Calculated properties

We ran HSE06 ΔSCF on r2SCAN+rVV10 geometries on an O atom (bonded to C, and to Zn of the surface) of intact adsorbed Mo(CO)6 on clean a-InGaZnO₄ slab (adsorbate coverage of 0.86 per nm²) (remark: its lab check passed, but had no case like this; one small patch, and a learned potential made the glass) and found that its E_B(O 1s) (adsorbate-free surface E_vac = 0, calibrated to one experimental line) is 539.74 eV and its binding energy offset of the oxygen 1s photoemission peak from the substrate's own peak is 3.69 eV.
We ran transition-state theory on rev-vdW-DF2//r2SCAN+rVV10 on SiCl4 adsorbed on dried amorphous SiO2, with strained, exposed Si and 1.4 free OH per nm² (1.45 nm² cell, gas at 10 Pa) (remark: not checked against measurements; one patch of a glass that a learned potential made; the slab has a lower form) and found that its log₁₀ of the equilibrium fractional surface coverage of the undissociated molecule at 250 °C, reactions excluded is -8.1.